Computed values

| Formula | Space group | Method | Result |
|---|---|---|---|
| trigonal CaMn₂Sb₂ (calcium manganese antimonide) | P3̄m1 | r2SCAN+rVV10 | conduction-band density-of-states effective mass 2.7 m₀; conduction-band effective DOS at room temperature 1.1e+20 per cm³; energy difference from the first conduction band to the next with the same spin 0.65 eV; hole effective mass mp* 0.41 m₀; valence band DOS mass 0.78 m₀; effective density of states for holes at room temperature 1.7e+19 per cm³ |
| triclinic C₂₄H₂₀N₂O₁₂ | P1̄ | r2SCAN+rVV10 | conduction-band density-of-states effective mass 4.0 m₀; conduction-band effective DOS at room temperature 2e+20 per cm³; ΔE to next CB 0.90 eV; hole effective mass mp* 9.4 m₀; valence band DOS mass 8.3 m₀; effective density of states for holes at room temperature 6e+20 per cm³ |